A Na substitutional (NaC) in diamond (C) (charge -1, spin 1, about C2v symmetry, nucleus: C with 3 C at 1.47 Å and 1 Na at 1.93 Å, 3.09 Å from the atom with the most spin, mean of 2 alike) was studied in PBEsol on HSE06 geometries (remark: not a gapped ground state in this method), where its isotropic ¹³C hyperfine coupling a equals 17.9 MHz, its axial ¹³C hyperfine coupling b (A∥ = a + 2b) equals 13.9 MHz and its net spin on the atom (in its Voronoi cell) equals 0.231 electrons.

A Sc-for-Hf substitution adjacent to a Zr-for-Hf substitution (ScHf–ZrHf) in monoclinic HfO₂ (charge +1, spin 1, about C1 symmetry, nucleus: O with 3 Hf at 2.04 to 2.20 Å, 4.03 Å from the atom with the most spin) was studied in r2SCAN on HSE06 geometries, where its quadrupole coupling eQVzz/h of ¹⁷O equals -2.28 MHz and its net spin on the atom (in its Voronoi cell) equals 0.121 electrons.

Within r2SCAN with a full core hole, an O atom (of a hydroxyl; neighbours Zn at 2.05 Å (which has 4 O), Zn at 2.10 Å (5 O), In at 2.30 Å (6 O); H at 0.969 Å; 0.97 Å from the defect) at interstitial H (charge +1; as a hydroxyl; nearest metals Zn at 2.4 Å, Zn at 2.5 Å, Zn at 2.6 Å, Zn at 2.7 Å and In at 2.7 Å) in non-crystalline In-Zn oxide of metal composition In:Zn = 1:2 (broadening of 1 eV, energy axis shifted so the ZnO peak matches experiment) (remark: such values missed their lab check; a learned potential made the glass) is found to have an onset of the O K-edge absorption (where the cross-section reaches 0.25 Mb) of 533.13 eV, a centroid of the O K-edge absorption (over 528 to 548 eV) of 539.34 eV, a peak energy of the O K-edge absorption (1st of 3 peaks) of 534.9 eV, a peak energy of the O K-edge absorption (2nd of 3 peaks) of 539.3 eV and a peak energy of the O K-edge absorption (3rd of 3 peaks) of 543.9 eV.

The reaction O-H* + BCl3 → O-BCl2* + HCl (first ligand exchange) on OH-terminated α-cristobalite SiO₂(101), 4.9 single SiOH/nm² (A = 1.63 nm² per surface cell) was studied in r2SCAN+rVV10 (remark: this method missed its lab check on barriers; a lower path may exist; other bonds change too), where its activation barrier (from the adsorbed state) equals 0.35 eV and its overall barrier (largest rise from any state to a later one, desorption included) equals 0.45 eV.

the aqueous conversion of [Sr(C4H4O6)(H2O)6] (dodecahedral, singlet, ligand bound by 2 carboxyl O, protonated at alcohol O ×2) to [Sr(C4H4O6)(H2O)7] (capped square antiprismatic, singlet, ligand bound by 2 carboxyl O, protonated at alcohol O ×2) (balanced by liquid water; ligand, in any protonation state: L-tartrate) was studied in PBE0-D3(BJ)/SMD//B3LYP-D4 with no outer waters (remark: not checked against measurements), where its standard Gibbs energy change at 25 °C equals 13.4 kJ/mol.

Mg randomly substituted for Ir in Ir (Fm3̄m) (5.8 defects per 100 lattice sites) was studied in GGA-PBEsol, where its density equals 21.4 g/cm³ and its volume change from the perfect crystal with as many sites (uncertain by 0.5 points or more) equals 0.4 %.

a single C atom inserted into amorphous Ru₈₀P₂₀ (one periodic cell, energetically preferred site, d(Ru) = 2.06, 2.07, 2.07, 2.11, 2.19, 2.20 Å, ZPE-uncorrected) was studied in r2SCAN meta-GGA (remark: not checked against measurements; a learned potential made the glass), where its solution energy at the most stable site (per atom, from diamond) equals 0.37 eV.

The reaction GeH3SiH3(g) → GeH3* + SiH3* (dissociative adsorption) at the two atoms of one dimer (bare Si and bare Si) on otherwise Cl-covered Si(001)-2×1 (2.36 nm² cell) was studied in transition-state theory on r2SCAN+rVV10 (remark: this method missed its lab check on barriers; a lower path may exist), where its log10 of the rate constant of crossing the barrier in s⁻¹ (from the adsorbed state, 800 °C) equals 8.6 and its log10 of the rate constant of crossing the barrier in s⁻¹ (from the adsorbed state, 1000 °C) equals 9.2.

Within LAK on r2SCAN geometries, an O atom (bonded to 3 In at 2.05 to 2.08 Å) in non-crystalline In-Zn oxide of metal composition In:Zn = 2:1 (defect-free, melt-quenched sample 8) (remark: such values missed their lab check; a learned potential made the glass) is found to have a quadrupole coupling C_Q of ¹⁷O of 5.41 MHz.

Within GGA-PBEsol, Al randomly substituted for Y in YAl (Cmcm) (Y-site fraction 12%, overall site fraction 6.2/100) (remark: even the perfect host changes shape in PBEsol, so it may not keep this structure; the lattice partly rebuilt itself on relaxing; a cell changed shape, which a film might not allow) is found to have a typical distance from Y to the nearest Y of 3.43 Å, a typical distance from Y to the nearest Al of 3.00 Å and a typical distance from Al to the nearest Al of 2.69 Å.

Within r2SCAN with half a core hole, an O atom (neighbours Ga at 1.81 Å (which has 4 O), Zn at 1.92 Å (4 O), In at 2.07 Å (5 O)) in amorphous InGaZnO_x (In/Ga/Zn molar ratio 3/2/1) (quenched sample no. 2, free of defects, convolved with a 1 eV broadening function, energies calibrated on the observed peak of ZnO) (remark: not checked against measurements; a learned potential made the glass) is found to have a peak cross-section of the O K-edge absorption (1st of 3 peaks) of 0.79 Mb, a peak cross-section of the O K-edge absorption (2nd of 3 peaks) of 1.27 Mb and a peak cross-section of the O K-edge absorption (3rd of 3 peaks) of 0.52 Mb.

Within rev-vdW-DF2, SiH3Br adsorbed on Sc/Si-terminated ScSi(010) (axes c < a < b) (remark: some starts fell apart, so it may be short-lived) is found to have a zero-point energy change on adsorption of -0.07 eV, a net Bader charge on the adsorbate of -1.20 e, a work function change on adsorption (one adsorbate per 1.16 nm²) of 0.81 eV and a highest harmonic wavenumber of the adsorbate of 2046 cm-1.

the elementary step Si₃H₈* → SiH₃SiH₂* + SiH₃* on NiSi(111) (Ni/Si termination) precovered with 2.6 PF₃ per nm² (in-plane cell area 1.16 nm²) was studied in rev-vdW-DF2 (remark: not checked against measurements; an adsorbed state may be short-lived), where its reaction energy (each species adsorbed separately) equals -1.35 eV.

Within r2SCAN meta-GGA, As on In's site in zinc-blende InP (F-43m) (net spin 1 μB at charge +1 and 0 μB at charge 0) (remark: such values missed their lab check) is found to have a relaxation energy (charge +1, from the geometry of charge 0) of 0.17 eV, a Huang Rhys factor (charge +1, from the geometry of charge 0) of 7.3, an effective phonon energy (charge +1, along the +1/0 configuration coordinate) of 21 meV, a relaxation energy (charge 0, from the geometry of charge +1) of 0.17 eV, a Huang Rhys factor (charge 0, from the geometry of charge +1) of 7.5 and an effective phonon energy (charge 0, along the +1/0 configuration coordinate) of 21 meV.

The reaction Si-Si + HBr → Si-Br + H-Si of one molecule with one Si-Si bond in a-Si:H with C_H = 10 at.% (simulation cell: H₁₂Si₁₀₈) (for the bond that gave the lowest TS in the search) was studied in r2SCAN on r2SCAN+rVV10 geometries (remark: barely checked against measurements; a learned potential made the glass; probably about 0.2 eV too low, to judge by coupled cluster on molecules; the molecule may have easier ways to react; the attacked bond doesn't fully break), where its activation barrier (from the molecule's lowest state beside the bond) equals 0.30 eV.

an O vacancy near the interface of amorphous La2O3 on amorphous HfO2 (5.2 Å into the amorphous HfO2 from interface 2, at a site bonded to 3 Hf) was studied in HSE06 hybrid DFT (remark: one site in one model; this method missed its lab check), where its isotropic Hf-177 hyperfine coupling of the atom with the most spin (charge state -1) equals 130.6 MHz.

A Cl atom (in Cl3Ti; bonded to Ti, and to Al of the surface; one of 2 alike) of the adsorbed product of the step TiCl4 → TiCl3* + Cl* on bare Al(111) (coverage 0.91 per nm²) was studied in r2SCAN ΔSCF on r2SCAN+rVV10 geometries (remark: its lab check passed, but had no case like this; the product may have lower forms), where its core-level Cl 2p3/2 binding energy (from the Fermi level, calibrated to one measured line) equals 198.95 eV.

Cl at the W Σ3 (112) symmetric tilt GB with [11̄0] tilt axis (bcc) (solute concentration at the boundary of 1 atom/0.74 nm²) was studied in GGA-PBEsol (remark: only its sign in r2SCAN was checked against measurements), where its Rice-Wang change in the work of separation per solute atom (negative if embrittling) (solute at its most stable site on either fracture surface) equals -6.42 eV.

Ni(tmeda)Cl₂* + AlI₂* → Ni(tmeda)Cl* + AlClI₂* on the Al-terminated NiAl(100) surface (tmeda: tetramethylethylenediamine) was studied in harmonic transition-state theory on rev-vdW-DF2 (remark: this method missed its lab check on barriers; an adsorbate has partly split; the barrier may be far too high, as the path may not begin at the reactant's lowest pose; only an estimate, as no saddle converged; further bonds break past the saddle), where its log10 of the forward rate constant in s⁻¹ (200 °C, per site at unit coverages) equals 0.9, its log10 of the forward rate constant in s⁻¹ (300 °C, per site at unit coverages) equals 3.1 and its log10 of the forward rate constant in s⁻¹ (400 °C, per site at unit coverages) equals 4.6.

the gas-phase oxidative addition of CH₃CH₂I to Ir(CH₂CHCH₂)(CO)₃ to form Ir(CH₂CHCH₂)(C₂H₅)I(CO)₃ was studied in ωB97M-V//ωB97X-D3(BJ) (remark: this method missed its lab check on activation energies; backside and radical paths weren't searched), where its activation enthalpy at 298 K (from separated reactants, singlet path) equals 173.3 kJ/mol.

Within TASK on r2SCAN geometries, diamond (Fd-3m structure) in which indium substitutes for 3.12% of the carbon atoms (5.5×10²¹ impurities per cubic centimeter) (periodic charge-neutral doping, pristine r2SCAN lattice constants, SOC not included) (remark: not checked against measurements; its carriers are neither clearly free nor bound; the valence band edge is ill-defined) is found to have a calculated mean energy of the third-lowest impurity band in the gap (above the valence band edge) of 0.80 eV, a calculated bottom of the third-lowest impurity band in the gap (above the valence band edge) of 0.26 eV, a calculated top of the third-lowest impurity band in the gap (above the valence band edge) of 1.48 eV, a filling of the third-lowest impurity band in the gap of 59 %, a share on In of the third-lowest impurity band in the gap of 24 % and a share on In's neighbors of the third-lowest impurity band in the gap of 35 %.

A Co-for-Ti substitution (CoTi) in rutile TiO₂ (P4₂/mnm) (spin-polarized, total moment 1 μB at charge state 0 and 2 μB at charge state -1, not the lowest-energy structure but a metastable one at charge state -1) was studied in HSE06 hybrid DFT (remark: the same atoms are lower as another defect; a lower electronic state was found; depends on the cell's size; such values missed their lab check), where its emission width at 0 K (electron capture at charge 0) equals 0.50 eV.

Within B2GP-PLYP-D3(BJ)//ωB97X-D3(BJ), the gas-phase dissociative electron attachment e⁻ + YCl2(OSiMe3) → YCl(OSiMe3) + Cl⁻ (remark: not checked against measurements) is found to have a thermochemical threshold energy at 0 K of 1.72 eV.

the reaction Rh(hfac)(CO)2* → Rh(CO)2* + hfac* on Rh(111) precovered with 2.5 I per nm² (1.57 nm² cell, hfac: hexafluoroacetylacetonate) was studied in optB88-vdW//rev-vdW-DF2 (remark: the same calculation in rev-vdW-DF2 missed its lab check on clean surfaces' barriers; the barrier may be too high, as the path starts above the reactants' lowest state; the clean surface's cell may differ in width), where its energy of the transition state less that on the clean surface, both relative to the gas equals 0.17 eV.

thermal (plasma-free) ALD of Mo on Mo(111), MoOCl₄ + B₂H₆ chemistry (doses: 10 Pa for 2 s then 100 Pa for 10 s, with 5 s purges) was studied in a mean-field microkinetic model on RPBE//rev-vdW-DF2 (worse than guessing on published processes) (remark: this model missed its lab check; saturation is unsure, as dense layers rebuild the surface; etching; that may be false, as this functional puts deposition too far uphill), where its net Mo growth per cycle (300 °C) equals -80 atoms/nm² and its net Mo growth per cycle (400 °C) equals -5000 atoms/nm².

An O atom (bonded to 2 Ga and 1 Zn; 2.85 Å from the defect) at an O vacancy (charge +2; the missing O was bonded to 2 Ga and 1 Zn; nearest metals Ga at 2.0 Å, Ga at 2.3 Å, Ga at 2.6 Å, Zn at 2.7 Å and In at 3.4 Å) in amorphous InGaZnO_x (In/Ga/Zn molar ratio 1/4/1) was studied in HSE06 on r2SCAN geometries (remark: such values missed their lab check; a learned potential made the glass; includes a lasting rearrangement of the glass), where its quadrupole coupling C_Q of ¹⁷O equals 5.40 MHz.

the first intermediate along the pathway for aqueous Si–O cleavage by HF in SiO₂ modeled as the Si(OH)₃-OSi(OH)₃ cluster (4 further explicit waters, etchant at 1 mol/L, associative path; at this point: adduct) was studied in ωB97M-V/SMD//B3LYP-D4, where its Si-O Wiberg bond order (bond to the leaving group) equals 0.65, its intrinsic atomic orbital charge on the central Si equals 1.92 e, its intrinsic atomic orbital charge on the leaving O equals -1.03 e and its Si-F Wiberg bond order (new bond) equals 0.46.

Within r2SCAN with HSE06 band edges, a Ca-for-Zr substitution (CaZr) in ordered Hf₀.₅Zr₀.₅O₂ (P2₁) (ordered structure, atoms exchanged with the bulk elements) (remark: not checked against measurements) is found to have a formation energy with Fermi level in mid gap of 3.03 eV and a most stable charge with Fermi level in mid gap of -2 e.

cubic SrTiO₃:Sb (Pm-3m) with Sb_Ti on 3.7% of Ti sites, 6.2×10²⁰ cm⁻³ (periodic charge-neutral doping, pristine r2SCAN lattice constants, SOC not included) was studied in TASK on r2SCAN geometries (remark: not checked against measurements; forms that distort the whole host were lower), where its Fermi level above the conduction band edge (undoped host with as many electrons in rigid bands) equals 0.102 eV and its density of states at the Fermi level (undoped host with as many electrons in rigid bands) equals 1e+22 per eV per cm³.

an O vacancy with added H and OH near the interface of GeO2 on Ge(001) (0.4 Å into the a-GeO₂ from interface 1) was studied in HISS (remark: one site in one model; shallow levels aren't counted; a lower structure may be missing), where its stable charge with the Fermi level at the VBM of Ge equals 2 e and its stable charge with the Fermi level at the CBM of Ge equals 0.00 e.

BN (P6₃mc) (wurtzite phase, under uniaxial tensile stress in the [101̄0] direction) was studied in HSE06 on r2SCAN geometries (remark: on a coarse k-mesh that may miss the band edges), where its band gap (at r2SCAN's highest stress) equals 6.39 eV.

Within r2SCAN meta-GGA, the K interstitial (Kᵢ) in ordered AlSb₀.₁₂₅As₀.₈₇₅ (F4̄3m) (alloy with ordered site occupancies) is found to have a distance from the K atom to its nearest neighbour, Al (charge +1) of 2.74 Å.